Task: estimate the r²SCAN result for an O atom (bonded to 1 In and 2 Ga; 3.82 Å from the defect) at an O vacancy (charge +2; the missing O was bonded to 2 Ga and 1 Zn; nearest metals Zn at 1.7 Å, Ga at 2.6 Å, Ga at 2.8 Å, Ga at 3.6 Å and Ga at 3.7 Å) in low-density amorphous InGaZnO4 (5.24 g/cm³) (remark: such values missed their lab check; a learned potential made the glass; includes a lasting rearrangement of the glass).
Answer: C_Q (e²qQ/h) of ¹⁷O 4.43 MHz and electric field gradient asymmetry parameter 0.18

Q: What does rev-vdW-DF2 give for a layer of adsorbed OH on Si/Ti-terminated C54-phase TiSi2(131) (lattice parameters a < b < c) (slab area 1.11 × 10⁻¹⁴ cm² per cell) (remark: the surface itself rearranges; at best metastable in rev-vdW-DF2)?
A: The work function at a coverage of 13.6 per nm² is 4.00 eV, the average QTAIM (Bader) charge per adsorbate at 13.6 nm⁻² is -0.75 e, the work function at a coverage of 14.5 per nm² is 3.55 eV, the average QTAIM (Bader) charge per adsorbate at 14.5 nm⁻² is -0.79 e, the work function at a coverage of 15.4 per nm² is 3.95 eV and the average QTAIM (Bader) charge per adsorbate at 15.4 nm⁻² is -0.77 e.

Task: estimate the r2SCAN+rVV10//rev-vdW-DF2 result for the surface reaction CHCHCHCH* + O* ⟶ CHCHCHC* + OH* on the Mo(110) slab (remark: the same calculation in rev-vdW-DF2 missed its lab check).
Answer: reaction barrier referenced to the separately adsorbed reactants 1.32 eV

Task: estimate the r2SCAN+rVV10 result for the reaction O-H* + (O)2Hf(C5H5)(NMe2)* → (O)3Hf(C5H5)* + HNMe2 (later ligand exchange; following O-H* + HfCp(NMe2)3 → O-Hf(C5H5)(NMe2)2* + HNMe2 and then O-H* + O-Hf(C5H5)(NMe2)2* → (O)2Hf(C5H5)(NMe2)* + HNMe2; the grafted Hf is bonded to three O of the surface) on monoclinic HfO2(-111) ALD starting surface with 2.3 terminal hydroxyls and 2.3 bridging hydroxyls (OH) per nm² (slab model with a 1.31 nm² lateral cell) (remark: this method missed its lab check on barriers).
Answer: activation energy Ea 1.35 eV, barrier for the back reaction of the adsorbed products 1.25 eV and overall activation energy, largest rise from any state to a later one, with desorption included 1.47 eV

Q: What does transition-state theory on HSE06-D3(BJ)//r2SCAN+rVV10 give for the reaction BuCCH → C6H10(HO)* (in which the surface's Si-O bond parts, with what it took from the surface in brackets; BuCCH = 1-hexyne) on amorphous SiO2 with 4.1 OH/nm² (10 Pa gas pressure, 1.45 nm² cell) (remark: r2SCAN+rVV10 missed its lab check on sticking probabilities; one patch of a glass that a learned potential made; the slab has a lower form; with estimated vibrations)?
A: The log10 of the site-normalized net reaction rate in s⁻¹ at 150 °C, with competing channels neglected is -18.9, the log10 of the site-normalized net reaction rate in s⁻¹ at 250 °C, with competing channels neglected is -15.6, the log10 of the site-normalized net reaction rate in s⁻¹ at 350 °C, with competing channels neglected is -13.3 and the log10 of the site-normalized net reaction rate in s⁻¹ at 450 °C, with competing channels neglected is -11.6.

Task: estimate the PBEsol ΔSCF on r2SCAN+rVV10 geometries result for a C atom (bonded to 2 C and S, and to Ru of the surface) of intact adsorbed PhSH on bare (0001)-oriented ruthenium surface (θ = 0.99 nm⁻²) (remark: its lab check passed, but had no case like this; at best metastable, as a reacted form is lower).
Answer: binding energy of the C 1s photoemission line (zero at the Fermi level, calibrated using one measured line) 285.13 eV

Task: estimate the HSE06+D3(BJ)//r2SCAN+rVV10 result for W_6/hydroxylated α-Al2O3(0001) with 15.3 μ-OH per nm² (lowest-energy structure found, unreacted with the surface) (remark: the same calculation in r2SCAN+rVV10 missed its lab check; rests on an intact structure that is metastable against reacting with the surface; the program warned about an electronic state).
Answer: per-atom dissociation energy of the supported cluster into isolated adatoms 3.50 eV, cluster binding energy per atom with respect to atoms in vacuum (> 0 if bound) 4.60 eV and fragmentation energy, N → 4 + 2 atoms, both fragments adsorbed 6.32 eV

Q: What does ωB97M-V//r2SCAN+rVV10 give for Si(100)-(2×1) with one OH and one H on each dimer (OH all on the same side of the row) and adsorbed N2O (coverage 0.85 per nm², reacted: split into N2 (unbound) and O (on Si), 1 N-O bond opened) (remark: not checked against measurements; other products may be lower)?
A: The ΔE_ads, reactive, from the gas phase (exothermic < 0) is -5.61 eV.